Computed values

Q: What does DD-PBE0 on r²SCAN geometries give for an K atom dissolved interstitially in amorphous Y$_2$O$_3$ (charge state +1, averaged over cells) (remark: not checked against measurements; a learned potential made the glass)?
A: The barrier to migrate 10 Å from its lowest site is 3.29 eV.

Task: estimate the DD-PBE0 on r²SCAN geometries result for an Na atom dissolved interstitially in amorphous Y$_2$O$_3$ (charge state +1, averaged over cells) (remark: not checked against measurements; a learned potential made the glass).
Answer: barrier to migrate 10 Å from its lowest site 2.63 eV

Q: What does DFT-r2SCAN give for Li dissolved interstitially in a-Si:H with 10% H (charge state +1, averaged over cells) (remark: not checked against measurements; a learned potential made the glass; a saddle is unconfirmed)?
A: The barrier to migrate 10 Å from its lowest site is 0.82 eV.

Task: estimate the PBEsol on r²SCAN geometries result for interstitially incorporated Cu in H-containing amorphous SiOCN (11% H) (charge state 0, averaged over cells) (remark: not checked against measurements; the glass is a bond-switching model).
Answer: barrier to migrate 10 Å from its lowest site 1.67 eV

Task: estimate the DFT-r2SCAN result for an Li atom dissolved interstitially in amorphous ZrO$_2$ (charge state +1, averaged over cells) (remark: not checked against measurements; a learned potential made the glass).
Answer: barrier to migrate 10 Å from its lowest site 2.28 eV

Q: What does DFT-r2SCAN give for an extra Rb atom in hydrogenated amorphous silicon carbonitride (SiCN:H) with 39% H (charge +1, mean over cells) (remark: not checked against measurements; the glass is a bond-switching model)?
A: The barrier to migrate 10 Å from its lowest site is 0.83 eV.

Q: What does PBEsol on r²SCAN geometries give for interstitial Rh in a-SiN:H with 20 at.% H (charge state +1, averaged over cells) (remark: not checked against measurements; the glass is a bond-switching model; a lower path may be missing; a saddle is unconfirmed)?
A: The barrier to migrate 10 Å from its lowest site is 3.13 eV.

Task: estimate the DD-PBE0 on r²SCAN geometries result for an Ru atom dissolved interstitially in amorphous Si$_4$O$_5$N$_2$ (charge state 0, averaged over cells) (remark: not checked against measurements; a learned potential made the glass).
Answer: barrier to migrate 10 Å from its lowest site 2.78 eV

Q: What does HSE06 on r²SCAN geometries give for an isolated K atom dissolved in borosilicate glass (B/Si = 4/15) (charge state +1, averaged over cells) (remark: not checked against measurements; the glass is a bond-switching model; a lower path may be missing)?
A: The barrier to migrate 10 Å from its lowest site is 0.85 eV.

Q: What does HSE06 on r²SCAN geometries give for an Ir atom dissolved interstitially in amorphous Si$_3$N$_4$ (charge state +1, averaged over cells) (remark: not checked against measurements; a learned potential made the glass; the guest binds to a flaw of the glass in some cells; a lower path may be missing)?
A: The barrier to migrate 10 Å from its lowest site is 3.95 eV.

Q: What does HSE06 on r²SCAN geometries give for an Ni atom dissolved interstitially in amorphous CaMgSi$_2$O$_6$ (charge state 0, averaged over cells) (remark: not checked against measurements; a learned potential made the glass)?
A: The barrier to migrate 10 Å from its lowest site is 2.04 eV.

Task: estimate the DD-PBE0 on r²SCAN geometries result for an extra Na atom in organosilicate glass (SiCOH) with CH2 as a quarter of its bridges (charge 0, mean over cells) (remark: not checked against measurements; the glass is a bond-switching model; charge or spin leaves the guest in some cells; an electronic state is unsure).
Answer: barrier to migrate 10 Å from its lowest site 0.59 eV